| formula | space group | functional | remark | result |
|---|---|---|---|---|
| YbPdIn4 | Cmcm | r²SCAN | - | shear modulus 26.8 GPa; modulus of elasticity 70.8 GPa; Poisson's ratio σ 0.32; theoretical density 8.82 g/cc; bulk modulus of elasticity 65.4 GPa; elastic anisotropy (universal index) 0.93 |
| YPdAl4Ge2 | R-3m | r²SCAN | metallic, and in good metals electrons carry most of the heat | electronic part of the thermal conductivity at room temperature derived from the electrical resistivity via the W–F law 39 W m⁻¹ K⁻¹; B/G ratio 1.65; longitudinal elastic wave velocity (vl) 5.88 km/s; transverse speed of sound 3.41 km/s; average sound velocity 3.78 km/s; θ_Debye 419 K; κ_min 0.98 W m⁻¹ K⁻¹ |
| Ti6O | P-31m | r²SCAN | - | average Bader charge of Ti 0.25 e; average Bader charge of O -1.50 e |
| MnZrSe4 | C2/m | r2SCAN+rVV10 | - | absolute value of the nuclear quadrupole coupling constant of zirconium 10.4 MHz; highest Zr NQR frequency 3.09 MHz |